Computed values

Formula, Case, Method, Remark, Energy relative to 0.75 perovskite SrTiO3 + 0.25 perovskite SrHfO3 [meV per formula unit]
(110)-oriented SrTiO3/SrHfO3 perovskite superlattice, "3 and 1 cation planes in turn, stress-free", LDA, not checked against measurements, 74.2